We ran r²SCAN on WVCsO₆ (No. 5) and found that its optical dielectric constant is 5.06, its lowest optic-mode frequency ω_opt,min is -82 cm-1, its maximum zone-center phonon frequency with LO-TO splitting is 972 cm-1, its maximum principal refractive index n_max is 2.34 and its max. principal BEC of V is 10.47 e.
We ran r²SCAN on RbCl₃ (No. 166) and found that its optical dielectric constant is 3.28.